{"compound": "ZrSiC2", "space_group": "P3m1", "system": "at 5 GPa", "method": "LDA", "volume per atom [Å³/atom]": 12}
{"compound": "orthorhombic Sr3Ga2SnGe", "space_group": "Imm2, #44", "method": "PBEsol", "density of states within about 0.2 eV of the Fermi energy [states/eV per atom]": 0.305, "shear modulus (VRH average) [GPa]": 29.80, "Young's modulus (Voigt–Reuss–Hill average) [GPa]": 72.22, "polycrystalline Poisson's ratio ν (Hill average)": 0.212, "polycrystalline P-wave velocity [km/s]": 4.050, "speed of sound (shear waves, polycrystal) [km/s]": 2.449}